Calculated properties

ordered Si0.5Ge0.25Sn0.25 (P-4m2, #115), neutral Si monovacancy (VSi), under +2.4% of biaxial strain in the (001) plane, 32-atom cell, from the pure elements
functional: DFT (PBE)
ΔEf: 1.76 eV

Sn4S5Se3 (Pm), neutral S vacancy (site 5 of 5), 24-atom cell, from the pure elements
functional: SevenNet-l3i5 (machine-learned potential)
remark: doubtful: it includes the strain energy of another functional's geometry
ΔEf: 1.18 eV

LuScSi2O7 (C2, #5), neutral O monovacancy (VO) (site 1 of 4), 33-atom cell, from the pure elements
functional: MACE-MPA-0 (machine-learned potential)
ΔEf: 6.40 eV

WMoCuAl5 (P4/mmm), neutral Cu vacancy, 32-atom cell, from the pure elements
functional: DFT (PBEsol)
ΔEf: 1.49 eV

FeNiSb2S2 (Pm, #6), neutral Fe monovacancy (VFe), 24-atom cell, from the pure elements
functional: PET-OMat-S (machine-learned potential)
ΔEf: 0.90 eV

Pt3S2Se4 (P-3m1, #164), neutral Se on the Pt site (SePt) (next to 3 S and 3 Se), 36-atom cell, from the pure elements
functional: PET-OMat-S (machine-learned potential)
remark: doubtful: it includes the strain energy of another functional's geometry
ΔEf: 2.17 eV

ordered PdTeSe0.5S0.5 (P3m1, #156), neutral Pd monovacancy (VPd) (next to 6 Te), 36-atom cell, from the pure elements
functional: PET-MAD-S 1.6 (machine-learned potential)
remark: doubtful: it includes the strain energy of another functional's geometry
ΔEf: 1.59 eV

YSc3AlInAs6 (Pmm2, #25), neutral As monovacancy (VAs) (site 5 of 6), 24-atom cell, from the pure elements
functional: DFT (PBEsol)
ΔEf: 2.30 eV

CaMnCoP2 (I-4m2), neutral Co-on-Mn antisite, 25-atom cell, from the pure elements
functional: DFT (PBE)
remark: doubtful: it includes the strain energy of another functional's geometry
ΔEf: -0.12 eV

ordered BaZr0.5Ti0.5O3 (Fm-3m, #225), neutral O monovacancy (VO), 30-atom cell, from the pure elements
functional: MACE-MPA-0 (machine-learned potential)
ΔEf: 5.45 eV

cobalt nickel silicide (Co4NiSi10) (C2/m, #12), neutral interstitial Si (Si_{i}), 45-atom cell, from the pure elements
functional: vdW-DF-cx
remark: doubtful: it includes the strain energy of another functional's geometry
ΔEf: 2.22 eV

Ga3AsN2 (Cmc2_1, #36), neutral Ga monovacancy (VGa) (3-fold site), 36-atom cell, from the pure elements
functional: WC
remark: doubtful: it includes the strain energy of another functional's geometry
ΔEf: 4.78 eV

ordered Zr0.25Ti0.75O2 (P2, #3), neutral O monovacancy (VO) (site 1 of 4), 24-atom cell, from the pure elements
functional: DFT (PBEsol)
ΔEf: 5.67 eV

LiCoAs (P4/nmm), neutral As-on-Co antisite, 24-atom cell, from the pure elements
functional: DFT-LDA
remark: doubtful: it includes the strain energy of another functional's geometry
ΔEf: 1.60 eV

bismuth indium selenide (BiInSe3), neutral In monovacancy (VIn) in a sheet, 20-atom cell, from the pure elements
functional: PBE+D3(BJ)
remark: doubtful: it includes the strain energy of another functional's geometry
ΔEf: 3.90 eV

C49 TiSi2 (Cmcm), neutral Ti vacancy, 30-atom cell, Ti-rich
functional: MACE-MPA-0 (machine-learned potential)
ΔEf: 3.21 eV

indium gallium aluminum antimonide (InGaAlSb3) (P3m1, #156), neutral Al on the Ga site (AlGa), 24-atom cell, from the pure elements
functional: DFT (r2SCAN)
ΔEf: -0.08 eV

rhenium aluminum boride (Re2AlB2) (Cmmm, #65), neutral C at an interstitial site (C_{i}), 25-atom cell, from the pure elements
functional: DFT (r2SCAN)
remark: doubtful
ΔEf: 3.38 eV

tin telluride (SnTe2) (I4_1/amd, #141), neutral Sn on the Te site (SnTe), 24-atom cell, Te-rich
functional: MACE-MPA-0 (machine-learned potential)
ΔEf: 0.12 eV

ordered WS0.25Se1.75 (P3m1, #156), neutral interstitial W (W_{i}), 36-atom cell, from the pure elements
functional: SevenNet-0 (machine-learned potential)
remark: doubtful: it includes the strain energy of another functional's geometry
ΔEf: 3.30 eV

Si2N2O (Cmc21), neutral Si vacancy, 30-atom cell, from the pure elements
functional: PBE+D4
remark: doubtful: it includes the strain energy of another functional's geometry
ΔEf: 12.40 eV

GeSb2Se2Te2, neutral Te vacancy (3-fold site) in a sheet, 28-atom cell, from the pure elements
functional: PET-OMAD-S (machine-learned potential)
ΔEf: 1.13 eV

Hf4C3N (Pm-3m, #221), neutral N on the C site (NC), 32-atom cell, from the pure elements
functional: revTPSS
remark: doubtful: it includes the strain energy of another functional's geometry
ΔEf: -1.65 eV

TiO2-II, neutral O monovacancy (VO), 24-atom cell, O-rich
functional: SevenNet-l3i5 (machine-learned potential)
ΔEf: 4.92 eV

aluminum antimonide (AlSb) (P3m1, #156), neutral Al monovacancy (VAl), under +0.8% of biaxial strain in the (0001) plane, 36-atom cell, Al-rich
functional: DFT (PBEsol)
ΔEf: 2.52 eV

BiSb3Se3Te3 (P1, #1), neutral Te monovacancy (VTe) (site 3 of 3), 30-atom cell, from the pure elements
functional: PET-MAD-S 1.6 (machine-learned potential)
remark: doubtful: it includes the strain energy of another functional's geometry
ΔEf: 1.40 eV

In3As2Sb (P3m1, #156), neutral Sb monovacancy (VSb), 24-atom cell, from the pure elements
functional: DFT (r2SCAN)
remark: doubtful: it includes the strain energy of another functional's geometry
ΔEf: 2.14 eV

Si4C3Ge (I-42m, #121), neutral C on the Si site (CSi), 32-atom cell, from the pure elements
functional: DFT (PBE)
ΔEf: 3.23 eV

titanium nickel silicide (TiNiSi4) (R-3m, #166), neutral Si monovacancy (VSi) (7-fold site), 24-atom cell, from the pure elements
functional: PET-OMAD-S (machine-learned potential)
ΔEf: 1.94 eV

GaAlNAs (R3m, #160), neutral N monovacancy (VN), 28-atom cell, from the pure elements
functional: PET-OMAD-S (machine-learned potential)
ΔEf: 1.39 eV

Au2BiSbTe4 (P1, #1), neutral Au monovacancy (VAu) (site 1 of 2), 32-atom cell, from the pure elements
functional: DFT (PBE)
ΔEf: 0.32 eV

yttrium scandium aluminum oxide (Y2ScAlO6) (P-6m2, #187), neutral Li at an interstitial site (Li_{i}), 30-atom cell, from the pure elements
functional: SCAN
remark: doubtful: it includes the strain energy of another functional's geometry
ΔEf: 1.43 eV